DFT results

crystal	space group	system	functional	remark	formation energy relative to that of off-center P on Ti's site [eV]
TiSi	Pnma	P on Si's site near Si on Ti's site	GGA-PBEsol	not checked against measurements	-0.18